Simulation summary

## melt-quenched amorphous InGaZnO4 (quench rate 3 K/ps), O atom (bonded to 1 In and 2 Ga at 1.86 to 2.19 Å), defect-free, quenched sample 2
LAK on r2SCAN geometries results
remark: such values missed their lab check; a learned potential made the glass
quadrupole coupling C_Q of ¹⁷O: 5.44 MHz

## H loss from COOH* to give CO2* and H* on Si-terminated C49-TiSi2(021) (a axis shortest, b axis longest)
harmonic transition-state theory on r2SCAN+rVV10//rev-vdW-DF2 results
remark: the same calculation in rev-vdW-DF2 missed its lab check on barriers
log10 of the forward rate constant in s⁻¹ (200 °C): 5.6
log10 of the forward rate constant in s⁻¹ (300 °C): 6.8
log10 of the forward rate constant in s⁻¹ (400 °C): 7.6
log10 of the backward rate constant in s⁻¹ (300 °C, per site at unit coverages): 4.5

## clean silicon (001) 2×1 surface under an equibiaxial in-plane strain of −1.5%, reaction SiH3CH3(g) → SiH2CH3* + H* (dissociative adsorption) at the two atoms of one dimer (bare Si and bare Si), 2.29 nm² cell
rev-vdW-DF2//r2SCAN+rVV10 results
remark: not checked against measurements
adsorption energy before reaction (negative if bound): -0.52 eV
reaction energy (from the separated reactants to the product): -2.10 eV

## SiO2/4H-SiC(1-100), C atom (bonded to 4 Si at 1.88 to 1.89 Å; 0.3 Å into the 4H-SiC from the interface) in a stack
HSE06 results
remark: one small model of the interface
intrinsic-atomic-orbital (IAO) charge of C (ground state): -1.13 e

## dissociative ionization of gaseous SiHFI2 into SiHI2 + F⁺ + 2 e⁻ by electron impact
PBE0-D3(BJ)//ωB97X-D3(BJ) results
remark: not checked against measurements
thermochemical threshold energy at 0 K: 23.47 eV

## α-cristobalite SiO2(101) with a single-silanol surface concentration of 4.9 × 10¹⁴ cm⁻², reaction O-Zr(C5H5)(NMe2)2* + NH2 → O-Zr(C5H5)(NMe2)(NMeCH2)* + NH3 (hydrogen abstraction by a radical; following O-H* + ZrCp(NMe2)3 → O-Zr(C5H5)(NMe2)2* + HNMe2; the grafted Zr is bonded to one O of the surface), 1.63 nm² cell
RPBE//r2SCAN+rVV10 results
remark: not checked against measurements
reaction energy (from the separated reactants to the separated products): -0.93 eV
reaction energy (from the separated reactants to the separated products, at the best site found): -1.00 eV
reaction energy (from the separated reactants to the adsorbed products, before desorption): -1.21 eV
desorption energy of the gaseous product: 0.28 eV

## adsorbate-free Mo(110), C atom (in C8H13Pt; bonded to 3 H and Pt, and to 2 Mo of the surface) of the adsorbed product of the step Pt(MeCp)Me3 → Pt(MeCp)Me2* + Me*, coverage 0.89 per nm²
r2SCAN ΔSCF on r2SCAN+rVV10 geometries results
remark: its lab check passed, but had no case like this; the product may have lower forms
core-level C 1s binding energy (from the Fermi level, calibrated to one measured line): 283.89 eV

## solid Zn(tmeda)(C8H4F3O2S)2 (C8H4F3O2S has SMILES O=C(C=C([O-])C(F)(F)F)c1cccs1), molecular crystal, space group P21/c, 4 formula units per primitive cell
rev-vdW-DF2 results
remark: this method missed its lab check on differences between like compounds; this functional's sublimation energies depend on the pseudopotentials
static sublimation energy (no vibrations): 156.8 kJ/mol
sublimation enthalpy at 298 K: 151.5 kJ/mol
energy to separate the crystal into unrelaxed molecules: 173.3 kJ/mol
energy change of a free molecule on relaxing from its shape in the crystal: -16.5 kJ/mol